When LaY2TaO7 (space group Cmcm) is calculated with WC (remark: doubtful: it includes the strain energy of another functional's geometry), the energy relative to the composition-weighted average of La3TaO7 and Y3TaO7 in their Cmcm forms is -32.20 meV atom⁻¹.